a-InGaZnO4 (cooling rate 3 K/ps), Zn atom (bonded to 3 O; to 4 O without the defect; 1.52 Å from the defect) at an O vacancy (charge 0; the missing O was bonded to 1 In, 1 Ga and 1 Zn; nearest metals Zn at 1.5 Å, In at 1.6 Å, Ga at 2.6 Å, Ga at 3.3 Å and In at 3.7 Å); r2SCAN (remark: such values missed their lab check; a learned potential made the glass); ⁶⁷Zn NMR quadrupolar coupling parameter C_Q 25.9 MHz; η (EFG) 0.31